{"formula": "MoCo2B4", "sg": "Immm", "xc": "r²SCAN", "average Bader charge of Mo [e]": 1.10, "average Bader charge of Co [e]": 0.26, "average Bader charge of B [e]": -0.40}
{"formula": "KSrScBr6", "sg": "P-31c", "xc": "r2SCAN+rVV10", "shortest Sc–Br distance [Å]": 2.66, "shortest Sr–Br distance [Å]": 3.03, "shortest K–Br distance [Å]": 3.23}
{"formula": "CsKSeO3", "sg": "No. 164", "xc": "r2SCAN shifted to the HSE06 gap", "index of refraction at 589 nm for light polarized perpendicular to the c-axis": 1.73, "n (E ∥ c, λ = 589 nm)": 1.64}
{"formula": "Mg2FeRh5B2", "sg": "No. 127", "xc": "r²SCAN", "3d-projected electron count per Fe site in the occupied bands": 6.4, "centroid of the occupied Fe 3d PDOS (E_F = 0) [eV]": -3.80, "4d-projected electron count per Rh site in the occupied bands": 8.4, "centroid of the occupied Rh 4d PDOS (E_F = 0) [eV]": -2.92, "2p-projected electron count per B site in the occupied bands": 2.5, "centroid of the occupied B 2p PDOS (E_F = 0) [eV]": -4.63}
{"formula": "Ba2MgZn3Si4", "sg": "P-4m2", "xc": "r²SCAN", "modulus of the magnesium nuclear quadrupole coupling e²Qq/h [MHz]": 3.73, "position of the highest-frequency peak in the magnesium NQR spectrum [MHz]": 1.12}
{"formula": "Ca5GeSb2", "sg": "No. 62", "xc": "r2SCAN+rVV10", "effective mass of electrons [m_0]": 0.81}
{"formula": "CoPd6Cu", "sg": "P4/mmm", "xc": "r²SCAN", "N(E_F) [per eV per atom]": 1.06}
{"formula": "Zr2TiAl3", "sg": "No. 194", "xc": "r²SCAN", "CIELAB lightness L*": 77, "colour parameter a*": 0.00, "b* coordinate in CIELAB colour space": -2, "CIE 1976 a,b chroma": 2}